{"compound": "α-lithium aluminum hexahydride (14-50)", "method": "DFT-r2SCAN", "γ_surf [J/m2]": 0.5}
{"compound": "SrMn2F6 (11-20)", "space_group": "P-31m", "method": "r2SCAN+U", "γ_surf [J/m2]": 0.6}
{"compound": "Pb2HfTiO6", "space_group": "I4mm", "system": "(001) surface", "method": "DFT-r2SCAN", "remark": "may be polar", "γ_surf [J/m2]": 1.8}
{"compound": "Fe3Rh", "space_group": "P-6m2", "system": "(0001) surface", "method": "DFT-r2SCAN", "γ_surf [J/m2]": 2.1}
{"compound": "strontium hydroxychloride (10-10)", "space_group": "P63mc", "method": "DFT-r2SCAN", "γ_surf [J/m2]": 0.4}
{"compound": "RbNaPbO3 (11-1)", "space_group": "C2/c", "method": "r2SCAN+rVV10", "γ_surf [J/m2]": 0.7}
{"compound": "NdNiSn (201)", "space_group": "Pnma", "system": "no spin", "method": "DFT-r2SCAN", "γ_surf [J/m2]": 1.1}
{"compound": "quicklime (211)", "space_group": "Pm-3m", "method": "DFT-r2SCAN", "remark": "perhaps lowered by a distortion", "γ_surf [J/m2]": 0.6, "lab value": "CaO (Fm-3m): mean surface energy 1.31 J/m² (298 K, surface enthalpy)"}